Within HSE06-D3(BJ)//r²SCAN+rVV10, the reaction Hf* + 4 F* + 3 Hhfac(g) → Hf vacancy + HfF(hfac)3(g) + 3 HF(g) at a top Hf atom (originally bonded to already come out onto the surface, 6.3 Å from its site, and has 6 F) on fluorinated monoclinic HfO<sub>2</sub>(-111) surface at a F coverage of 18.3 nm⁻² (in a rebuilt form of the surface, 1.31 nm² cell) (remark: r2SCAN+rVV10 missed its lab check on which materials etch; the surface has many rebuilt forms, and lower ones may exist; the surface is metastable, as it has a lower form) is found to have a ΔE<sub>rxn</sub> per atom removed (overall reaction) of 2.18 eV.
near-interface oxygen vacancy in a-SiO<sub>2</sub>/a-InGaZnO<sub>4</sub>, structural model 2 (5.4 Å into the amorphous SiO2 from interface 1, total charge 0, reaction: Si-Si + a free H atom → Si• + H-Si, or a bridge of H) was studied in RPBE (remark: one path at one site in one model; not checked against measurements), where its energy of the final state relative to the neutral site alone and a free H atom equals -0.80 eV.
A Ge-on-As substitution in ordered In<sub>0.75</sub>Al<sub>0.25</sub>As in P-43m (an ordered alloy) was studied in DD-RSH-CAM (remark: not converged with the cell's size; this method missed its lab check on levels), where its full width at half maximum of the emission band at 300 K for electron capture at charge 0 equals 0.26 eV.
Li2AuGa in F-43m (r2SCAN structure) was studied in DFT (r2SCAN), where its ρ₀λ product (constant mean free path approximation) equals 8.97 ×10⁻¹⁶ Ω m².
an unsupported (001) nanosheet comprising 6 cationic layers of orthorhombic Pca21-ZrO<sub>2</sub> (polar axis c, with 1 × (O replaced by N on the positive face and H⁺ added on the negative face) per 27 Å² cell) was studied in r²SCAN+rVV10 (remark: the same calculation in HSE06 missed its lab check; sensitive to the arrangement of H; the k-mesh can miss a band edge), where its ionization energy (IE) from the bulk VBM at the face with positive polarization charge equals 8.12 eV and its ionization energy from the bulk VBM at the negative polar surface equals 6.77 eV.
the gas-phase reaction Cu(hfac)(vtms) → Cu(vtms) + hfac (hfac: hexafluoroacetylacetonate, vtms: vinyltrimethylsilane, SiC5H12) was studied in optB88-vdW//PBE0-D3(BJ) (remark: not checked against measurements), where its reaction enthalpy Δ<sub>r</sub>H at T = 298 K equals 485.7 kJ/mol.
Ir at an interstitial site in GaN (net spin 1 μB at charge 0 and 0 μB at charge -1) was studied in hybrid DFT (HSE06) (remark: such values missed their lab check), where its reorganization energy in charge state 0, from the optimized geometry of charge state -1 equals 0.59 eV, its HR factor, q = 0, starting at the q = -1 geometry equals 11, its accepting-mode phonon energy ħΩ for charge state 0, along the 0/-1 configuration coordinate equals 49 meV, its reorganization energy in charge state -1, from the optimized geometry of charge state 0 equals 0.58 eV, its HR factor, q = -1, starting at the q = 0 geometry equals 11 and its accepting-mode phonon energy ħΩ for charge state -1, along the 0/-1 configuration coordinate equals 47 meV.
C<sub>7</sub>H<sub>6</sub>N<sub>2</sub> binding to [Ru(H<sub>2</sub>O)<sub>6</sub>]³⁺ in water (giving [Ru(C<sub>7</sub>H<sub>6</sub>N<sub>2</sub>)(H<sub>2</sub>O)<sub>5</sub>]³⁺ + H<sub>2</sub>O) (ligand, in any protonation state: benzimidazole) was studied in ωB97M-V/C-PCM//B3LYP-D4 with no outer waters (remark: the same calculation in ωB97M-V/SMD missed its lab check), where its log10 of the stability constant at 25 °C equals 14.7.
Hf<sub>2</sub>S in P6<sub>3</sub>/mmc (r2SCAN structure) was studied in LAK, where its Sharvin conductance per unit area through the (0001) plane equals 0.250 ×10¹⁵ S/m², its Sharvin conductance per unit area through the (10-10) plane equals 0.296 ×10¹⁵ S/m², its Sharvin conductance per unit area through the (11-20) plane equals 0.299 ×10¹⁵ S/m² and its Sharvin conductance per unit area through the (10-11) plane equals 0.298 ×10¹⁵ S/m².
Within DD-PBE0 on HSE06 geometries, a Cr-on-Si substitution in 4H-SiC (4H polytype, charge 0, spin 1, on the quasi-cubic site of Si, about C3v symmetry, nucleus: Cr with 4 C at 1.94 to 1.97 Å, part of the defect and with the most spin) (remark: transition-metal guests' couplings missed their lab check; the orbital term is left out, and may be large) is found to have a ⁵³Cr isotropic hyperfine parameter a of 16.3 MHz and a chromium-53 anisotropic hyperfine coupling T (A∥ = a<sub>iso</sub> + 2T) of -1.25 MHz.
Within TASK on r²SCAN geometries, ZnO (P63mc) with Hf on 2.78% of the Zn sites (1.2×10²¹ cm⁻³) (periodic array of neutral dopants, at the undoped r2SCAN lattice, no spin-orbit coupling) (remark: the same calculation in HSE06 missed its lab check) is found to have a computed shift in bandgap energy from the undoped to the doped crystal (host-like band edges) of -0.141 eV.
Ta<sub>40</sub>W<sub>35</sub>Si<sub>25</sub>, amorphous phase (without spin) was studied in DFT (r2SCAN) (remark: not checked against measurements; a learned potential made the glass; rough, from one cell), where its bulk modulus equals 240 GPa.
substitutional Co on the Si site at the Si-terminated CoSi<sub>2</sub>(111)/Ta-terminated WC-type TaN(0001) coincidence interface (one antisite atom per 0.86 nm², matched at 7:12 surface cells, rotated by 10.9°, TaN strained by -2.2% and -2.2%) was studied in DFT-PBEsol (remark: not checked against measurements; an idealized interface, with no sites tried inside the TaN; the antisite atom relaxes over 1 Å off that site), where its minimum segregation energy over all sites, relative to a substitutional site in bulk CoSi<sub>2</sub> (negative if bound) equals -0.84 eV.
Within DFT (r2SCAN), W in Im-3m (under a constant hydrostatic tension of 2 GPa, in tension along [100], other stresses relaxed, stress and strain counted from the hydrostatic state) is found to have a transverse strain along [010] at 15% tensile strain of -4.4 %, a transverse strain along [010] at 17.5% tensile strain of -5.2 % and a transverse strain along [010] at 20% tensile strain of -6.3 %.
Within LAK ΔSCF on r²SCAN geometries, an O atom (of a hydroxyl; neighbours Ga at 2.00 Å (which has 4 O), In at 2.05 Å (6 O); H at 0.979 Å; 0.98 Å from the defect) at interstitial H (charge -1; as a hydroxyl; nearest metals Ga at 2.5 Å, In at 2.6 Å, Ga at 2.7 Å, Ga at 3.0 Å and Ga at 3.1 Å) in amorphous In-Ga oxide (In:Ga = 1:5) (remark: a learned potential made the glass; metals trap two of the electrons, and in HSE06 such forms are almost never as stable as charge +1; without the cell's charged background, about 0.2 eV higher per unit of positive charge) is found to have a ΔBE(O 1s) relative to the O mean in the defect-free film of 0.28 eV.
Within ωB97M-V//r²SCAN+rVV10, the reaction O-H* + O-Hf(NEt2)3* → (O)2Hf(NEt2)2* + HNEt2 (later ligand exchange; following O-H* + Hf(NEt2)4 → O-Hf(NEt2)3* + HNEt2; the grafted Hf is bonded to one O of the surface) on OH-covered a-SiO<sub>2</sub> with 4.1 OH nm⁻² (1.45 nm² cell) (remark: not checked against measurements; may be largely strain; one patch of a glass that a learned potential made) is found to have an energy of reaction to the separated products of -0.07 eV, a reaction energy with products still adsorbed of -0.76 eV and a desorption energy of the gas-phase product of 0.69 eV.
Interstitial Mn in diamond-cubic Ge in Fd-3m (net spin 5 μB at charge +2 and 4 μB at charge +1) was studied in DFT (r2SCAN) (remark: from an extrapolated curve; such values missed their lab check), where its reorganization energy in charge state +1, from the optimized geometry of charge state +2 equals 0.06 eV and its HR factor, q = +1, starting at the q = +2 geometry equals 4.4.
A C atom (in CH3; bonded to 3 H, and to 3 Rh of the surface) of reacted GaMe3 (split into CH3Ga (on Rh) and 2 × CH3 (on Rh)) on bare Rh(111) slab (coverage 1.01 per nm²) was studied in r²SCAN ΔSCF on r²SCAN+rVV10 geometries (remark: its lab check passed, but had no case like this; other products may be lower), where its E<sub>B</sub>(C 1s) (E<sub>F</sub> = 0, calibrated to one experimental line) equals 284.06 eV.
Within TASK, near-interface N vacancy in SiO<sub>2</sub>/GaN(1-100) (1.8 Å into the GaN from interface 2, at a site bonded to 4 Ga) (remark: one site in one model; one charge is only metastable; the defect moves or rebonds away from this site; the same calculation in HSE06 missed its lab check) is found to have a thermodynamic charge transition level ε(+1/0) referenced to the GaN valence band maximum of 3.87 eV and a thermodynamic charge transition level ε(+1/-1) referenced to the GaN valence band maximum of 3.28 eV.
Within rev-vdW-DF2, an ordered monolayer of the thiol C18H38S (R-SH → RS* + ½ H2, R = octadecyl) on bare Ag(111) (4.63 molecules per nm², 1 per cell) (remark: this kind of calculation missed its lab check; without the metal adatoms that real thiolates bind; such tilts were far too large) is found to have a chain tilt θ<sub>t</sub> away from the perpendicular to the surface of 38 degrees.
Within scalar-relativistic r²SCAN, the Si + Tc system (two neutral atoms in free space) (lowest electronic state found) is found to have an energy difference ΔE between the second-lowest and lowest electronic configurations found at a separation of 0.7 Å of 0.66 eV, an energy difference ΔE between the second-lowest and lowest electronic configurations found at a separation of 0.8 Å of 0.62 eV, an energy difference ΔE between the second-lowest and lowest electronic configurations found at a separation of 0.9 Å of 0.17 eV, an energy difference ΔE between the second-lowest and lowest electronic configurations found at a separation of 1 Å of 0.97 eV, an energy difference ΔE between the second-lowest and lowest electronic configurations found at a separation of 1.1 Å of 0.92 eV and an energy difference ΔE between the second-lowest and lowest electronic configurations found at a separation of 1.2 Å of 0.24 eV.
Within optB88-vdW//r²SCAN+rVV10, (cyclopentadienyl)tris(dimethylamido)hafnium adsorbed on a full inhibitor layer of HCOOH (bound by HCOOH → CHO2* + ½ H2; 7.6 per nm²) on Ru(0001) (clean surface) (1.57 nm² cell) (remark: not checked against measurements) is found to have a molecular ΔE<sub>ads</sub> (negative for binding) of -1.22 eV.
Within HSE06 on r²SCAN geometries, an O atom (bonded to 3 In; 3.70 Å from the defect) at an O vacancy holding two H (charge +2; as one H on metal and a hydroxyl; the missing O was bonded to 2 In, 1 Ga and 1 Zn; nearest metals In at 2.1 Å, Zn at 2.2 Å, In at 2.2 Å, Ga at 2.4 Å and Ga at 3.7 Å) in amorphous oxide with a metal composition of In:Ga:Zn = 10:1:1 (remark: such values missed their lab check; a learned potential made the glass) is found to have a C_Q(¹⁷O) of 6.19 MHz.
the Pt(OAc) + rearranged OAc⁺ + 2e⁻ channel in the electron ionization of gas-phase Pt(OAc)<sub>2</sub> was studied in r²SCAN-D4//ωB97X-D3(BJ) (remark: not checked against measurements), where its 0 K thermochemical threshold energy equals 12.75 eV.
Within DFT-PBEsol, polar orthorhombic (Pca21) ZrO2 with N on 1.56% of the anion sites and F on 1.56% of the anion sites (stress-free, Zr32O62NF cell) (remark: not checked against measurements) is found to have a lattice constant a of 5.257 Å, a cell parameter b of 5.055 Å and a cell length c of 5.079 Å.
the gas-phase reaction MoCl4(thf)2 → MoCl3(thf)2 + Cl (thf: tetrahydrofuran) was studied in r²SCAN-D4//PBE0-D3(BJ), where its ΔH<sub>diss</sub>(298 K) of the bond equals 310.7 kJ/mol.
breakdown of CHCHCHCHC already adsorbed on N/Ti-terminated TiN(100) into CHCHCHC* and CH* was studied in rev-vdW-DF2 (remark: not checked against measurements), where its surface reaction energy ΔE, each adsorbate in its own cell equals 0.88 eV.
the first transition state in the aqueous oxidation of the Si-Si bond of SiH(GeH3)(SiH3)-SiH3 (a cluster model of SiGe) by H2O2 (3 further explicit waters, etchant at 1 mol/L, multistep oxidation; at this point: Si-O forms and 2 H transfers) was studied in B3LYP-D4/C-PCM, where its Si-Si bond distance (bond to the leaving group) equals 2.357 Å and its abs(ν<sub>imag</sub>) equals 215 cm^-1.
A C-on-Si substitution neighboring a C-on-Si substitution in beta-Si<sub>3</sub>N<sub>4</sub> (charge -1, spin 1/2, about C1 symmetry, nucleus: Si with 4 N at 1.73 to 1.78 Å, 2.99 Å from the atom with the most spin) was studied in DD-PBE0 on HSE06 geometries (remark: this charge is never the stable one), where its atomic spin population (Voronoi partitioning) equals 0.014 electrons.
Within ωB97X-D3(BJ) (ωB97X-V for some structures), the reactant complex of the gas-phase oxidative addition MoCp(CO)(NO) + CH3CH2I → Mo(C2H5)CpI(CO)(NO) (singlet) is found to have a relative entropy at 298 K and 1 bar (vs. separated reactants) of -175.6 J/(mol K).
Within HSE06 on r²SCAN geometries, an O atom (bonded to 3 Ga at 1.84 to 1.99 Å) in Ga<sub>2</sub>O<sub>3</sub> with an amorphous structure (defect-free, quenched sample 1) (remark: such values missed their lab check; a learned potential made the glass; the sign means little, as η is near 1) is found to have a C_Q(¹⁷O) of -2.94 MHz.
The band of the rock of CH3 bonded to Si (mixed with the bend of OH bonded to two Al; the highest in wavenumber of 3 such; 3 modes per cell) at the reacting site after the step O-H* + SiMe3Cl → O-SiMe3* + HCl on hydroxylated α-Al2O3(0001), with 15.3 bridging OH per nm² (1.4 nm² cell) was studied in r²SCAN+rVV10 (remark: not checked against measurements; the product may have lower forms), where its I<sub>IR</sub> per cell (E ⊥ surface) equals 23 km/mol.